Calculated properties

Task: estimate the r²SCAN ΔSCF on r²SCAN+rVV10 geometries result for an F atom (in F5W; bonded to W, and to La of the surface) of the adsorbed product of the step O-H* + WF6 → O-WF5* + HF on (0001)-oriented hexagonal La₂O₃ with a hydroxylated surface carrying 10.0 OH sites per nm² (coverage 0.83 per nm²) (remark: its lab check passed, but had no case like this; one of several forms of this termination; the surface is metastable, as it has a lower form; the product may have lower forms; a little less sure, as it converged slowly).
Answer: core-level F 1s binding energy (from the vacuum level of the adsorbate-free surface, calibrated to one measured line) 687.69 eV